First-principles data

We ran PBEsol on Fe_Mn in HfMnPd6 in P63/mmc, hexagonal (1 in 4) and found that its cell length a is 5.541 Å, its c lattice constant is 8.984 Å, its average distance from the dopant site to its 12 nearest neighbors is 2.754 Å and its lattice volume change on a per-atom basis is -0.130 %. We ran HSE06 on Pb_Ge in Fe6BGe2 in P-62m, hexagonal (1 in 6) and found that its density of electronic states g(E) within roughly 0.4 eV on either side of the Fermi level is 0.361 states/eV per atom, its spin polarization near the Fermi level is -26.76 %, its cell spin magnetic moment is 46.66 μB and its largest atomic spin magnetic moment is 2.962 μB. When CaC6(10-10) surface in R-3m, rhombohedral (6.2 Å film) is calculated with PBEsol, the specific surface energy is 2.74 J m-2. When the (100) surface of ZrTi2C3 in I4/mmm (9.4 Å film) is calculated with PBEsol, the density of electronic states g(E) within roughly 0.2 eV on either side of the Fermi level is 0.369 states/eV per atom. When RhCo3Ni2 in P3m1, trigonal is calculated with r2SCAN, the isotropic aggregate V_S is 3.163 km s⁻¹ and the θ_D from elastic constants is 469.0 K. When Zr2TaMoC4 in P1, triclinic is calculated with MS0, the density of electronic states g(E) within roughly 0.4 eV on either side of the Fermi level is 0.352 states/eV per atom. When neutral F_i in CsZnAs in P63/mmc, hexagonal (24-atom cell, from the pure elements) is calculated with LDA (remark: doubtful: it includes the strain energy of another functional's geometry), the defect formation energy is -3.98 eV. When In_Pb in Rb4PbBr6 in R-3c, rhombohedral (1 in 4) is calculated with HSE06, the cell length a is 13.49 Å, the c lattice constant is 16.65 Å, the average distance from the dopant site to its 6 nearest neighbors is 2.932 Å and the lattice volume change on a per-atom basis is -0.692 %. When S_Bi (4-fold site) in IrBi3O7 in Cmcm, orthorhombic (1 in 12) is calculated with PET-MAD-S 1.6 (machine-learned potential) (remark: doubtful: the cell's symmetry or starting geometry may have kept it from a lower structure), the substitution energy is 4.05 eV. We ran PBEsol+D3(BJ) on Li2CuAs in P-3m1 and found that its density of electronic states g(E) within roughly 0.4 eV on either side of the Fermi level is 0.080 states/eV per atom. When neutral V_O (next to 1 Cd, 1 Ga and 2 In) in CdInGaO4 in Cm, monoclinic (28-atom cell) is calculated with r2SCAN, the average outward displacement of the defect's nearest neighbors is -0.081 Å and the largest host-atom relaxation distance is 0.819 Å. We ran HSE06 on CaH2PbO2Br2(010) surface in Cm, monoclinic (7.8 Å film) and found that its conduction band minimum below the vacuum level is 2.15 eV. When neutral V_Sb in AgCu2SbTe4 in I-42m, tetragonal (40-atom cell) is calculated with PBEsol, the density of electronic states g(E) within roughly 0.4 eV on either side of the Fermi level is 0.495 states/eV per atom. We ran PBEsol on IrGaAl4(010) surface in I41/amd, tetragonal (10.5 Å film) and found that its specific surface energy is 1.44 J m-2. We ran HSE06 on ZnTe(010) surface in Pmmn, orthorhombic (13.2 Å film) and found that its specific surface energy is 0.13 J m-2. In experiments on ZnTe (F-43m), the surface energy is 0.56 J/m² ((110) face, fracture energy, fracture experiments). When MgBeSe2(11-20) surface in P3m1, trigonal (11.6 Å film) is calculated with LDA, the E_vac − E_VBM is 5.95 eV.